DFT-PBEsol gives GaAl2 (C2/c, No. 15) (remark: doubtful: the k-mesh, or the interpolation on it, may be too coarse) a longest distance from Al to its first shell of neighbours of 2.940 Å.

DFT-PBEsol predicts that In2CuO4 (I4/mmm) (on the lattice of Y2CuO4) has a density of states within about 0.2 eV of the Fermi level of 0.111 states/eV per atom.